Computed values

[r2SCAN] TiTa3C4 [Pm-3m], dilute Os solute: heat of solution of Os = 2.53 eV, heat of solution of Os at saturation = 2.53 eV, change of volume by one atom of Os = 0.0 Å³